A substitutional Pt dopant in diamond cubic elemental silicon (net spin 0 μB at charge +2 and 1 μB at charge +1) was studied in r2SCAN meta-GGA (remark: one charge would lose its carrier to a band; from an extrapolated curve; such barriers missed their lab check, and real ones can be far lower), where its classical capture barrier from the configuration-coordinate curves (hole capture at charge +1) equals 0.11 eV.
The Sc–vacancy complex (Sc_Ga–V_N) in wurtzite gallium mononitride (P63mc, hexagonal) (net spin 1 μB at charge 0 and 2 μB at charge -1) was studied in HSE06 hybrid DFT (remark: the spin is unsure; such barriers missed their lab check, and real ones can be far lower), where its classical capture barrier from the configuration-coordinate curves (electron capture at charge 0) equals 0.11 eV and its Marcus capture barrier (electron capture at charge 0) equals 0.10 eV.
Hf-site Rh in baddeleyite-type hafnium(IV) oxide (net spin 1 μB at charge -2 and 0 μB at charge -3, in a metastable form at charge -2) was studied in r2SCAN meta-GGA (remark: the host also self-traps holes; from an extrapolated curve; such barriers missed their lab check, and real ones can be far lower), where its classical capture barrier from the configuration-coordinate curves (hole capture at charge -3) equals 1.91 eV.
Within HSE06 hybrid DFT, the vacancy–F complex (V_Si–F_i) in zincblende SiGe (an ordered alloy, net spin 2 μB at charge -1 and 1 μB at charge -2) (remark: the same atoms are lower as another defect; the spin is unsure; from an extrapolated curve; such barriers missed their lab check, and real ones can be far lower) is found to have a classical capture barrier from the configuration-coordinate curves (hole capture at charge -2) of 1.55 eV.
Within HISS, the N–vacancy complex (N_O–V_O) in monoclinic indium gallium zinc oxide (P2/m, monoclinic) (with its cations ordered, on the O site with 2 Ga + 2 Zn neighbours at a mean 2.03 Å and the O site with 3 In + 1 Zn neighbours at a mean 2.12 Å, net spin 0 μB at charge +3 and 1 μB at charge +2) (remark: one charge is never the lowest (negative U); a lower electronic state was found; the pair isn't bound at some charges; one vibration describes it poorly; such barriers missed their lab check, and real ones can be far lower) is found to have a classical capture barrier from the configuration-coordinate curves (hole capture at charge +2) of 0.96 eV.
The Cl–vacancy complex (Cl_C–V_C) in 4H-carborundum (on the quasi-cubic site of C and the quasi-cubic site of C, net spin 0 μB at charge +3 and 1 μB at charge +2, in a metastable form at charge +3) was studied in DD-r²SCAN (remark: from an extrapolated curve; such barriers missed their lab check, and real ones can be far lower), where its classical capture barrier from the configuration-coordinate curves (electron capture at charge +3) equals 1.33 eV.
A nitrogen–silicon divacancy (V_N–V_Si) in β-trisilicon tetranitride (P63/m, hexagonal) (on the N site with 3 Si neighbours at a mean 1.73 Å, net spin 3 μB at charge +2 and 2 μB at charge +1) was studied in r2SCAN meta-GGA (remark: the same atoms are lower as another defect; the spin is unsure; one charge would lose its carrier to a band; such barriers missed their lab check, and real ones can be far lower), where its classical capture barrier from the configuration-coordinate curves (hole capture at charge +1) equals 0.28 eV.
In-site Ni in cubic diindium trioxide (on the In site with 6 O neighbours at a mean 2.18 Å, net spin 1 μB at charge 0 and 2 μB at charge -1) was studied in HSE06 hybrid DFT (remark: the host also self-traps holes; from an extrapolated curve; such barriers missed their lab check, and real ones can be far lower), where its classical capture barrier from the configuration-coordinate curves (hole capture at charge -1) equals 0.09 eV.
P on Si's site in alpha-quartz SiO2 (P3221) (net spin 1 μB at charge 0 and 0 μB at charge -1, in a metastable form at charge 0) was studied in DD-r²SCAN (remark: one charge is never the lowest (negative U); one vibration describes it poorly; such barriers missed their lab check, and real ones can be far lower), where its classical capture barrier from the configuration-coordinate curves (electron capture at charge 0) equals 0.21 eV, its Marcus capture barrier (electron capture at charge 0) equals 0.00 eV and its Marcus capture barrier (hole capture at charge -1) equals 1.26 eV.
Within r2SCAN meta-GGA, Al-site Os in α-aluminum(III) oxide (net spin 1 μB at charge -4 and 2 μB at charge -5, in a metastable form at charge -4) (remark: one charge is never the lowest (negative U); the same atoms are lower as another defect; an unsure charge correction; such barriers missed their lab check, and real ones can be far lower) is found to have a classical capture barrier from the configuration-coordinate curves (electron capture at charge -4) of 0.04 eV, a Marcus capture barrier (electron capture at charge -4) of 0.03 eV and a Marcus capture barrier (hole capture at charge -5) of 2.16 eV.
O-site N in beta-gallium sesquioxide (C2/m, monoclinic) (on the O site with 3 Ga neighbours at a mean 1.87 Å, net spin 1 μB at charge +2 and 0 μB at charge +1, in a metastable form at charge +2) was studied in DD-r²SCAN (remark: the host also self-traps holes; from an extrapolated curve; such barriers missed their lab check, and real ones can be far lower), where its classical capture barrier from the configuration-coordinate curves (hole capture at charge +1) equals 0.08 eV and its Marcus capture barrier (hole capture at charge +1) equals 0.08 eV.
Hf-site Ga in monoclinic hafnium zirconate (Pc, monoclinic) (net spin 1 μB at charge 0 and 0 μB at charge -1) was studied in r2SCAN meta-GGA (remark: the same atoms are lower as another defect; the host also self-traps holes; from an extrapolated curve; such barriers missed their lab check, and real ones can be far lower), where its classical capture barrier from the configuration-coordinate curves (hole capture at charge -1) equals 0.11 eV and its Marcus capture barrier (hole capture at charge -1) equals 0.14 eV.
O-site S in monoclinic zirconium(IV) oxide (P21/c, monoclinic) (on the O site with 3 Zr neighbours at a mean 2.09 Å, net spin 0 μB at charge +4 and 1 μB at charge +3) was studied in HISS (remark: it has rearranged away from the named sites; one charge is never the lowest (negative U); a lower electronic state was found; one vibration describes it poorly; such barriers missed their lab check, and real ones can be far lower), where its classical capture barrier from the configuration-coordinate curves (electron capture at charge +4) equals 1.23 eV and its Marcus capture barrier (electron capture at charge +4) equals 0.04 eV.